DFT results

## F2N2SiZr, (010)-oriented slab, thickness ≈ 7 Å, indices referred to the ordered cell
HSE06@PBE results
electron affinity: 2.7 eV